Calculated properties

1. Zr4ZnC2Bi (P-6m2), +2% (10-10) biaxial strain, out-of-plane dimension fixed: r2SCAN density of states within about 0.2 eV of the Fermi energy 0.545 states/eV per atom, strain energy Es 11.30 meV per atom, mean in-plane stress σ∥ (positive = tensile) 4.830 GPa
2. Pb2TeSe6 (P-31m): rev-vdW-DF2 density of states within about 0.2 eV of the Fermi energy 0.578 states/eV per atom